Q: What does vdW-DF-C09 give for the (100) surface plane of tantalum niobium vanadium carbide TaNb3V2C6 [C2/m] (film thickness 13.8 Å)?
A: The electronic DOS in a window of about ±0.2 eV centered on the Fermi energy is 0.456 states/eV per atom.